Simulation summary

amorphous OsSi, melt-quenched, atoms at rest | PBEsol + Kubo-Greenwood (remark: the same calculation in r2SCAN missed its lab check on glasses; the true value may be far higher, owing to localization; not fully relaxed; a learned potential made the glass) | residual resistivity 358 micro-ohm cm
NZr (Fm-3m), randomly distributed C_N substitutional defects, 12.0 per 100 lattice sites, or 24% of the N sites, atoms at rest, averaged over directions | LDA + Kubo-Greenwood on PBEsol geometries (remark: not checked against measurements) | residual resistivity ρ0 6.9 micro-ohm cm | concentration-normalised residual resistivity of the defects 0.57 μΩ cm per % of sites
HfN (Fm-3m), randomly distributed O_N substitutional defects, 5.8 per 100 lattice sites, or 12% of the N sites, atoms at rest, averaged over directions | PBEsol + Kubo-Greenwood (remark: not checked against measurements) | residual resistivity ρ0 12.7 micro-ohm cm | concentration-normalised residual resistivity of the defects 2.2 μΩ cm per % of sites
MoSi2 (I4/mmm), randomly placed Si atoms on Mo sites, 5.8 per 100 lattice sites, or 17% of the Mo sites, atoms at rest, averaged over directions | PBEsol + Kubo-Greenwood (remark: not checked against measurements; the true value may be far higher, owing to localization; the host has few or slow carriers, so it may be off severalfold) | residual resistivity ρ0 320 micro-ohm cm | concentration-normalised residual resistivity of the defects 55 μΩ cm per % of sites
NTa2 (P-3m1), randomly distributed Si_Ta substitutional defects, 6.1 per 100 lattice sites, or 9% of the Ta sites, atoms at rest, averaged over directions | r²SCAN + Kubo-Greenwood on PBEsol geometries (remark: not checked against measurements; many defects may have changed form on relaxing; a cell changed shape, which a film might not allow) | residual resistivity ρ0 64.5 micro-ohm cm | concentration-normalised residual resistivity of the defects 11 μΩ cm per % of sites
Cu (Fm-3m), randomly distributed Si_Cu substitutional defects, 2.9 per 100 lattice sites, atoms at rest, averaged over directions | LDA + Kubo-Greenwood on PBEsol geometries (remark: not checked against measurements) | residual resistivity ρ0 7.5 micro-ohm cm | concentration-normalised residual resistivity of the defects 2.6 μΩ cm per % of sites
Si2Ti (Fddd), carbon atoms inserted at random interstitial positions, 2.9 per 100 lattice sites, atoms at rest, averaged over directions | r²SCAN + Kubo-Greenwood on PBEsol geometries (remark: not checked against measurements) | residual resistivity ρ0 52.1 micro-ohm cm | concentration-normalised residual resistivity of the defects 18 μΩ cm per % of sites
amorphous NiSi2, melt-quenched, atoms at rest | LDA + Kubo-Greenwood on PBEsol geometries (remark: the same calculation in r2SCAN missed its lab check on glasses; such Si-rich glasses come out far too low; a learned potential made the glass) | residual resistivity 146 micro-ohm cm
HfSi2 (Cmcm), Si lattice sites left vacant at random, 5.9 per 100 lattice sites, or 9% of the Si sites, atoms at rest, averaged over directions | LDA + Kubo-Greenwood on PBEsol geometries (remark: not checked against measurements) | residual resistivity ρ0 173 micro-ohm cm | concentration-normalised residual resistivity of the defects 29 μΩ cm per % of sites
Co (P63/mmc), randomly distributed Si_Co substitutional defects, 3.1 per 100 lattice sites, begun with parallel moments, atoms at rest, averaged over directions, two spin channels in parallel | r²SCAN + Kubo-Greenwood on PBEsol geometries (remark: not checked against measurements; spin mixing could raise it; functionals differ widely on it; this functional tends to overestimate metals' moments) | residual resistivity ρ0 16.2 micro-ohm cm | concentration-normalised residual resistivity of the defects 5.2 μΩ cm per % of sites
Al (Fm-3m), hydrogen atoms inserted at random interstitial positions, 5.8 per 100 lattice sites, atoms at rest, averaged over directions | LDA + Kubo-Greenwood on PBEsol geometries (remark: not checked against measurements) | residual resistivity ρ0 4.1 micro-ohm cm | concentration-normalised residual resistivity of the defects 0.71 μΩ cm per % of sites
Al3Ni (Pnma), antisite disorder, long-range order parameter 0.00, where 1 is ordered and 0 random, atoms at rest, averaged over directions | r²SCAN + Kubo-Greenwood on PBEsol geometries (remark: not checked against measurements; the lattice partly rebuilt itself on relaxing; a cell changed shape, which a film might not allow) | residual resistivity ρ0 86.7 micro-ohm cm
AlZr (Cmcm), randomly distributed Zr_Al substitutional defects, 6.2 per 100 lattice sites, or 12% of the Al sites, atoms at rest, averaged over directions | LDA + Kubo-Greenwood on PBEsol geometries (remark: not checked against measurements) | residual resistivity ρ0 131 micro-ohm cm | concentration-normalised residual resistivity of the defects 21 μΩ cm per % of sites
Al2Y (Fd-3m), randomly distributed Y_Al substitutional defects, 5.9 per 100 lattice sites, or 9% of the Al sites, atoms at rest, averaged over directions | PBEsol + Kubo-Greenwood (remark: not checked against measurements) | residual resistivity ρ0 159 micro-ohm cm | concentration-normalised residual resistivity of the defects 27 μΩ cm per % of sites
Hf2Si (I4/mcm), Si lattice sites left vacant at random, 6.2 per 100 lattice sites, or 19% of the Si sites, atoms at rest, averaged over directions | PBEsol + Kubo-Greenwood (remark: not checked against measurements) | residual resistivity ρ0 101 micro-ohm cm | concentration-normalised residual resistivity of the defects 16 μΩ cm per % of sites
Mo3Si (Pm-3n), randomly placed Si vacancies, 12.0 per 100 lattice sites, or 48% of the Si sites, atoms at rest, averaged over directions | PBEsol + Kubo-Greenwood (remark: not checked against measurements) | residual resistivity ρ0 87.0 micro-ohm cm | concentration-normalised residual resistivity of the defects 7.3 μΩ cm per % of sites